Calculations on a surface Zr atom (bonded to 7 O, and to S of the adsorbate; 1.5 Å below the adsorbate-free surface's top heavy atom) beside reacted MeSH (split into CH3S (on Zr) and H (on O)) on bare monoclinic ZrO2(-111) (coverage 0.75 per nm²) with r2SCAN ΔSCF on r2SCAN+rVV10 geometries (remark: its lab check passed, but had no case like this; its calibration, in a metal, may not carry over; other products may be lower; less sure for a transition metal in a compound) yield a core-level Zr 3d5/2 binding energy (from the vacuum level of the adsorbate-free surface, calibrated to one measured line) of 186.76 eV.